- La2TaNbO8 [Cm, no. 8]: SevenNet-0 (machine-learned potential) bulk modulus K 112 GPa
- TaNbGe [Fmmm, no. 69], -1% [001] uniaxial strain: r²SCAN frequency of the lowest Γ-point optical mode (negative values denote imaginary frequencies) 70.90 cm⁻¹
- MgO [Fm-3m, no. 225], under biaxial strain of +3.6% in the (110) plane: DFT-LDA energy relative to the unstrained structure 27.31 meV/atom, average in-plane stress (tensile positive) 13.12 GPa
- Ag4SiGeTe6 [Cm, no. 8]: r²SCAN cell volume per atom 31 A^3/atom
- diamond (C), +3% biaxial (110) strain at constant perpendicular cell length: HSE calculated band-gap energy 5.0 eV [experiment: unstrained C (diamond, Fd-3m): band gap = 5.5 eV (300 K)]
- Mg2ZrO4 [C2/m, no. 12]: SevenNet-0 (machine-learned potential) cell volume per atom 13 A^3/atom
- Sr3Ga3Ge2SbO14 [P321, no. 150]: SOGGA mean clamped-ion dielectric constant 3.487, long-wavelength index of refraction (isotropic average) 1.867, linear birefringence (e-ray index minus o-ray index) 0.023
- Ni5GeAs [P4/mmm, no. 123]: GGA-PBEsol density of states within about 0.2 eV of the Fermi energy 0.597 states/eV per atom, modulus of rigidity (Hill average) 66.26 GPa, E_VRH 178.8 GPa, elastic stiffness coefficient c11 277.4 GPa, elastic stiffness coefficient c12 135.0 GPa, elastic stiffness coefficient c13 179.1 GPa
- CaIn2Si2 [P-3m1, no. 164]: r²SCAN (remark: doubtful) phonon-limited basal-plane resistivity at 300 K 48.49 μΩ-cm, phonon resistivity ρph parallel to c at T = 300 K 79.53 μΩ-cm, electron-phonon mass enhancement parameter λ 0.184, electron mean free path at 300 K 16.18 nm
- Be2SnSiP4 [I-4, no. 82], under biaxial strain of +3% in the (001) plane: GGA-PBEsol (remark: without LO-TO splitting) maximum zone-center phonon frequency (no LO-TO splitting) 586 cm⁻¹
- AgBi3O6 [P2/m, no. 10]: DFT-LDA effective mass of electrons 1.97 mₑ
- Sc2NiAg [P4/mmm, no. 123]: vdW-DF-cx density of states within about 0.2 eV of the Fermi energy 0.786 states/eV per atom, Fermi-surface average of vF 4.306 10⁵ m/s
- MgSn3S2Se2 [R3m, no. 160]: MACE-MPA-0 (machine-learned potential) (remark: without LO-TO splitting) maximum zone-center phonon frequency (no LO-TO splitting) 250 cm⁻¹
- Ca3SnPb2Se6 [C2/m, no. 12]: MS-PBEl E_mix (ref. CaPbSe2 and CaSnSe2, both P4/mmm) 0.711 meV/atom
- TaIrRhZn [I-4m2, no. 119]: r²SCAN lattice parameter along the a axis 4.102 angstrom, unit-cell edge length c 6.973 angstrom, mass density 15.32 g/cm^3, average nearest-neighbour interatomic distance 2.692 angstrom
- TiPtAg [P4/nmm, no. 129]: r²SCAN+SOC calculated band-gap energy 0.0 eV